Calculated properties

crystal & space group & case & theory & theoretical Eg (direct) [eV] \\
\hline
CaZn3SeTe3 & R3m & at 6 GPa & DD-RSH-CAM & 3.163 \\
ordered K0.5Rb0.5O & No. 44 & - & MS-PBEl & 2.657 \\